Hf3ScAs2 (space group P-4m2); DFT-PBEsol; volume per atom 18.4 Å^3/atom